Calculated properties

DFT (r2SCAN) run on C4NbSc2V in Pmmn finished: density = 5.20 g cm⁻³, atomisation energy per atom = 6.85 eV per atom, density of states at the Fermi energy = 0.20 per eV per atom